First-principles data

dication [In(CN)(H2O)6]²⁺ in water, pentagonal bipyramidal, singlet, ligand bound by 1 C; ligand, in any protonation state: cyanide by B3LYP-D4/C-PCM with no outer waters → bond distance d(O–H) for the H with the most positive atomic charge 0.974 Å, zero-point vibrational energy 409.6 kJ/mol, CN_In 7
amorphous In-Ga oxide (In:Ga = 1:1), Ga atom (neighbours O at 1.82, 1.89, 1.98 and 2.05 Å; H at 1.66 Å; nearest metal Ga at 2.98 Å; 1.66 Å from the defect) at an O vacancy holding one H (charge +1; as H on metal; the missing O was bonded to 3 In and 1 Ga; nearest metals Ga at 1.9 Å, In at 2.2 Å, In at 2.5 Å, In at 2.8 Å and In at 3.2 Å) by r²SCAN (remark: not checked against measurements; a learned potential made the glass; without the cell's charged background, about 0.2 eV higher per unit of positive charge; with the core hole its sign may differ) → Ga 1s BE shift (initial state only) vs. mean Ga BE of the defect-free film 0.20 eV, Ga 1s binding energy shift in the initial-state approximation, relative to the same atom without the defect 0.40 eV
GaP (space group No. 216), substitutional Ge on the P site at a perfect screw dislocation, Burgers vector 1/2⟨110⟩, line along ⟨110⟩, core structure: glide set, reconstructed with a double period, one defect per 15.4 Å of line by dielectric-dependent r2SCAN hybrid on r2SCAN geometries (remark: the same calculation in r2SCAN missed its lab check in Si) → defect–dislocation interaction energy at defect charge q = -1, with attraction counted as positive 0.72 eV
gaseous phenol by ωB97M-V//ωB97X-D3(BJ) → C 2p weight in the hole orbital created by vertical ionization 80 %, O 2p weight in the hole orbital created by vertical ionization 18 %, RMS radius of the vertically ionized orbital 1.9 Å
a-HfO2 (6.7 OH/nm²), reaction C2H5O* + H2O → EtOH + OH* at a full inhibitor layer of ethanol (bound by EtOH + OH* → C2H5O* + H2O; 5.9 per nm²), supercell area of 1.19 nm² by r2SCAN+rVV10 (remark: one patch of a glass that a learned potential made; the reference surface relaxed to a lower form) → product-state length of the newly formed O–Hf bond 2.00 Å
Ir(EtCp)(cod) adsorbed on Ir(111) precovered with 5.6 NH per nm², 1.61 nm² cell, cod: 1,5-cyclooctadiene by RPBE//rev-vdW-DF2 (remark: the same calculation in rev-vdW-DF2 missed its lab check on clean surfaces; the layer has a lower arrangement that the search missed; the search may have missed a lower arrangement of the layer; it binds differently on the clean surface) → shift in adsorption energy vs. the clean surface (positive if weaker) 0.21 eV
bare Rh(111), C atom (in C6H18N3Sn; bonded to 3 H and N; one of 6 alike) of reacted Sn(NMe2)4 (split into C6H18N3Sn (on Rh) and C2H6N (on Rh)), coverage 1.01 per nm² by RPBE ΔSCF on r2SCAN+rVV10 geometries (remark: its lab check passed, but had no case like this; other products may be lower) → C 1s binding energy (referenced to the Fermi level, calibrated to one measured line) 285.14 eV
MoF3 adsorbed on Mo(110) by detailed balance with unit sticking on r2SCAN+rVV10//rev-vdW-DF2 (remark: the same calculation in rev-vdW-DF2 missed its lab check on binding energies; some starts fell apart, so it may be short-lived) → log10 of the rate constant for desorption in s⁻¹ at 200 °C -26.2, log10 of the rate constant for desorption in s⁻¹ at 300 °C -18.5, log10 of the rate constant for desorption in s⁻¹ at 400 °C -13.1
otherwise H-saturated Ge(001)(2×1), reaction SiHCl3(g) → SiHCl2* + Cl* (dissociative adsorption) at the two atoms of one dimer (bare Ge and bare Ge), surface supercell of 2.56 nm² by transition-state theory on rev-vdW-DF2//r2SCAN+rVV10 (remark: r2SCAN+rVV10 missed its lab check on barriers) → lg(r/s⁻¹) per free surface site, gas → TS, 1 Torr, 300 °C -0.4, lg(r/s⁻¹) per free surface site, gas → TS, 1 Torr, 400 °C -0.2, lg(r/s⁻¹) per free surface site, gas → TS, 1 Torr, 500 °C 0.0, lg(k/s⁻¹), adsorbed state → TS, at 300 °C 8.0, lg(k/s⁻¹), adsorbed state → TS, at 400 °C 8.5, lg(k/s⁻¹), adsorbed state → TS, at 500 °C 8.9
c-Si, C(i)-Pt(Si) associate, charge -1, spin 1/2, about Cs symmetry, nucleus: Si with 4 Si at 2.34 to 2.36 Å, 3.24 Å from the atom with the most spin, mean of 2 alike by DD-PBE0 on HSE06 geometries → ∫(ρ↑ − ρ↓) dV over the atom's Voronoi cell 0.034 electrons
δ′-NbN (space group No. 194) by r2SCAN + Boltzmann transport with electron-phonon scattering (remark: this method missed its lab check on Hall coefficients for a constant mean free path) → ordinary Hall effect (OHE) coefficient in a weak a-axis magnetic field at 295 K (negative for electrons) 0.923 ×10⁻¹⁰ m³/C, 295 K low-field ordinary Hall coefficient (B along c, electrons negative, holes positive) -1.31 ×10⁻¹⁰ m³/C, direction-averaged ordinary low-field Hall coefficient RH at 295 K (negative for electrons) 0.179 ×10⁻¹⁰ m³/C, 295 K Hall mobility calculated from directional means (phonon scattering only) 1.0 cm² V⁻¹ s⁻¹
bare Ru(0001) facet, reaction SiH3(NiPr2) → SiH3* + NiPr2* (dissociative adsorption), surface supercell of 1.01 nm² by rev-vdW-DF2//r2SCAN+rVV10 (remark: r2SCAN+rVV10 missed its lab check on barriers; a barrierless path may exist; a higher saddle may lie on the way; a lower path may exist; other bonds change too) → E_act, measured from the start of the reaction coordinate 0.94 eV, energy of the transition state above the separated reactants -2.31 eV, energy barrier of the reverse step 0.32 eV